DFT results

crystal & symmetry & system & functional & remark & result \\
\hline
NbSrNO$_2$ & I4cm, #108 & -0.5% uniaxial deformation along [110] & r2SCAN+rVV10 & - & E$_{strain}$ 0.266 meV per atom; σ (uniaxial, tension positive) -1.284 GPa \\
PtCoCaO$_6$ & P312, #149 & - & HSE & doubtful: the run may have ended in a false, metastable or unconverged electronic or spin state & computed energy band gap 0.0 eV \\